Compound, Theory, Remark, Result
"KTaO3/LaAl0.5Ga0.5O3 interface, (001) orientation, at the in-plane lattice constant of LaGaO3", a dielectric-dependent hybrid + spin-orbit coupling, -, VBM of KTaO3 relative to LaAl0.5Ga0.5O3 -0.238 eV; computed energy gap of KTaO3 3.861 eV; computed energy gap of LaAl0.5Ga0.5O3 5.663 eV
V2AlC(0001) on top of SrIn2P2(0001), r2SCAN+rVV10, this method failed a lab check: work of separation, ideal work of separation (W_sep) 2.83 J/m²